When neutral antisite Sn on the Pt sublattice (Sn_Pt) (site 2 of 3) in Ba2Pt4Ga3Sn (P-4m2) (30-atom cell) is calculated with r²SCAN, the mean outward relaxation of the nearest neighbours around the defect is 0.158 Å and the max. displacement of host atoms is 0.171 Å.

We ran r²SCAN on a neutral Ta vacancy (8-fold site) in Ta3WRu2 (P4/mmm) (24-atom cell) and found that its mean outward relaxation of the nearest neighbours around the defect is 0.014 Å and its max. displacement of host atoms is 0.111 Å.

We ran r²SCAN on a neutral vacancy on the N sublattice (V_N) (site 4 of 4) in Y3Sc4InN8 (P-4m2) (32-atom cell) and found that its mean outward relaxation of the nearest neighbours around the defect is 0.057 Å and its max. displacement of host atoms is 0.153 Å.

We ran r²SCAN on a neutral Cu vacancy (site 1 of 2) in MnAuCu6 (P-6m2) (24-atom cell) (remark: not the ground state) and found that its mean outward relaxation of the nearest neighbours around the defect is -0.018 Å and its max. displacement of host atoms is 0.146 Å.

When a neutral vacancy on the S sublattice (V_S) (site 2 of 6) in Cd5ZnS6 (Pm) (24-atom cell) is calculated with r²SCAN, the mean outward relaxation of the nearest neighbours around the defect is -0.264 Å and the max. displacement of host atoms is 0.625 Å.

When neutral antisite Ti on the Ta sublattice (Ti_Ta) in Ti2TaFe (P4/mmm) (32-atom cell) is calculated with r²SCAN, the mean outward relaxation of the nearest neighbours around the defect is -0.013 Å and the max. displacement of host atoms is 0.017 Å.

We ran r²SCAN on a neutral vacancy on the Cu sublattice (V_Cu) (site 1 of 4) in Cu9Al2Ge (P4/mmm) (48-atom cell) and found that its mean outward relaxation of the nearest neighbours around the defect is -0.029 Å and its max. displacement of host atoms is 0.040 Å.

We ran r²SCAN on a neutral vacancy on the Ni sublattice (V_Ni) in MoRu2Ni (P4/mmm) (32-atom cell) and found that its mean outward relaxation of the nearest neighbours around the defect is -0.018 Å and its max. displacement of host atoms is 0.053 Å.

We ran r²SCAN on a neutral Ge vacancy in ZrCuGaGe (P4/nmm) (32-atom cell) and found that its mean outward relaxation of the nearest neighbours around the defect is -0.046 Å and its max. displacement of host atoms is 0.096 Å.

When a neutral vacancy on the Sn sublattice (V_Sn) in ordered Sn0.2Si0.8 (I-4m2) (30-atom cell) is calculated with r²SCAN, the mean outward relaxation of the nearest neighbours around the defect is -0.448 Å and the max. displacement of host atoms is 0.632 Å.

When a neutral S vacancy (site 3 of 8) in HgZn3S4 (Pm) (32-atom cell) is calculated with r²SCAN, the mean outward relaxation of the nearest neighbours around the defect is -0.080 Å and the max. displacement of host atoms is 0.682 Å.

When a neutral vacancy on the Zr sublattice (V_Zr) in ZrPt5As (P4/mmm) (28-atom cell) is calculated with r²SCAN, the mean outward relaxation of the nearest neighbours around the defect is -0.034 Å and the max. displacement of host atoms is 0.043 Å.

When a neutral vacancy on the Ga sublattice (V_Ga) (8-fold site) in FeCo4Ga3 (R-3m) (32-atom cell) is calculated with GGA-PBEsol, the mean outward relaxation of the nearest neighbours around the defect is 0.007 Å and the max. displacement of host atoms is 0.066 Å.

We ran r²SCAN on a neutral Rh vacancy in Fe3RhCo2 (P4/mmm) (24-atom cell) (remark: doubtful: the result may have an error that comes from the set-up or the analysis) and found that its mean outward relaxation of the nearest neighbours around the defect is -0.046 Å.

We ran HSE on a neutral Se vacancy (site 3 of 3) in Pb4SSe3 (P21/m) (32-atom cell) and found that its mean outward relaxation of the nearest neighbours around the defect is -0.129 Å and its max. displacement of host atoms is 0.379 Å.

When neutral antisite Zr on the Ti sublattice (Zr_Ti) in Zr2TiS6 (P-3m1) (36-atom cell) is calculated with r²SCAN+D3(BJ), the mean outward relaxation of the nearest neighbours around the defect is 0.094 Å and the max. displacement of host atoms is 0.094 Å.

We ran r²SCAN on a neutral vacancy on the Si sublattice (V_Si) in Mg2IrSi2 (P4/mbm) (40-atom cell) and found that its mean outward relaxation of the nearest neighbours around the defect is -0.048 Å and its max. displacement of host atoms is 0.274 Å.

When a neutral vacancy on the Pt sublattice (V_Pt) in Ta4Pt (I4/m) (25-atom cell) is calculated with r²SCAN, the mean outward relaxation of the nearest neighbours around the defect is -0.023 Å and the max. displacement of host atoms is 0.065 Å.

When a neutral N vacancy in TiMoCN (P63mc) (32-atom cell) is calculated with r²SCAN, the mean outward relaxation of the nearest neighbours around the defect is 0.093 Å and the max. displacement of host atoms is 0.144 Å.

We ran r²SCAN on a neutral Co vacancy (site 3 of 4) in TiTaCo4Pt2 (Pmm2) (32-atom cell) (remark: doubtful) and found that its mean outward relaxation of the nearest neighbours around the defect is 0.022 Å and its max. displacement of host atoms is 0.079 Å.

When a neutral In vacancy (site 2 of 2) in CdIn2Se4 (I-42m) (28-atom cell) is calculated with r²SCAN, the mean outward relaxation of the nearest neighbours around the defect is -0.280 Å and the max. displacement of host atoms is 1.464 Å.

We ran r²SCAN on neutral antisite In on the Te sublattice (In_Te) in In2Te (P-3m1) (54-atom cell) and found that its mean outward relaxation of the nearest neighbours around the defect is -0.180 Å and its max. displacement of host atoms is 0.210 Å.

We ran r²SCAN on a neutral vacancy on the Sr sublattice (V_Sr) (9-fold site) in Sr2Ir2InSi (P4mm) (24-atom cell) and found that its mean outward relaxation of the nearest neighbours around the defect is -0.044 Å and its max. displacement of host atoms is 0.170 Å.

When neutral antisite Se on the S sublattice (Se_S) (site 2 of 3) in Pb7S3Se4 (Cm) (42-atom cell) is calculated with r²SCAN, the mean outward relaxation of the nearest neighbours around the defect is 0.059 Å and the max. displacement of host atoms is 0.059 Å.

We ran HSE on a neutral vacancy on the Se sublattice (V_Se) (next to 4 Zn) in ordered Mg0.2Zn0.8Se (I-4) (30-atom cell) and found that its mean outward relaxation of the nearest neighbours around the defect is -0.087 Å and its max. displacement of host atoms is 0.748 Å.

We ran r²SCAN on neutral antisite Te on the Se sublattice (Te_Se) (site 2 of 2) in Cu3Ga3Se2Te4 (Cc) (24-atom cell) and found that its mean outward relaxation of the nearest neighbours around the defect is 0.128 Å and its max. displacement of host atoms is 0.186 Å.

We ran r²SCAN on a neutral vacancy on the Ag sublattice (V_Ag) in Ti3AgAl4 (P2/m) (32-atom cell) and found that its mean outward relaxation of the nearest neighbours around the defect is -0.039 Å and its max. displacement of host atoms is 0.131 Å.

When neutral antisite Sb on the Al sublattice (Sb_Al) (next to 2 As and 2 Sb) in InAl3As3Sb (P1) (32-atom cell) is calculated with r²SCAN, the mean outward relaxation of the nearest neighbours around the defect is 0.275 Å and the max. displacement of host atoms is 0.475 Å.

We ran r²SCAN on a neutral vacancy on the Pt sublattice (V_Pt) (next to 8 Pt and 4 Ru) in RuPt6Pd (P4/mmm) (32-atom cell) and found that its mean outward relaxation of the nearest neighbours around the defect is -0.072 Å and its max. displacement of host atoms is 0.101 Å.

When a neutral Sn-on-Pb antisite (site 1 of 2) in Pb3SnS4 (Pmn21) (32-atom cell) is calculated with HSE, the mean outward relaxation of the nearest neighbours around the defect is -0.017 Å and the max. displacement of host atoms is 0.123 Å.

We ran r²SCAN on neutral antisite Cu on the Mg sublattice (Cu_Mg) (12-fold site) in Mg2ScCu (P4mm) (32-atom cell) and found that its mean outward relaxation of the nearest neighbours around the defect is -0.076 Å and its max. displacement of host atoms is 0.129 Å.

When a neutral vacancy on the Hf sublattice (V_Hf) (site 1 of 4) in ordered Hf0.875Zr0.125N (P-1) (32-atom cell) is calculated with r²SCAN, the mean outward relaxation of the nearest neighbours around the defect is 0.098 Å and the max. displacement of host atoms is 0.138 Å.